At the PBEsol+DMFT level, phosphorus substituting for nitrogen (P_N) (site 7 of 7) in V2W6CN7 (space group P3m1, trigonal) (14.3% P-doped) shows a largest lasting moment of a d shell in the paramagnet of 0.237 μB and a largest instantaneous moment of a d shell of 1.805 μB.